Calculated properties

amorphous SiO2 with 4.1 OH per nm², carrying the product of Ru(chd)(CO)3 → Ru(chd)(CO)2* + CO, reaction Ru(chd)(CO)2* + H2 → Ru(chd)(CO)2(H2) (which leaves the surface), A = 1.45 nm², P = 10 Pa | transition-state theory on ωB97M-V//r2SCAN+rVV10 (remark: not checked against measurements; a higher saddle may lie on the way; one patch of a glass that a learned potential made; the precursor's own reaction is doubtful; the slab has a lower form) | lg(r_net / s⁻¹) per site, competing pathways excluded, T = 150 °C: 1.6 | lg(r_net / s⁻¹) per site, competing pathways excluded, T = 250 °C: 2.2 | lg(r_net / s⁻¹) per site, competing pathways excluded, T = 350 °C: 2.6 | lg(r_net / s⁻¹) per site, competing pathways excluded, T = 450 °C: 2.9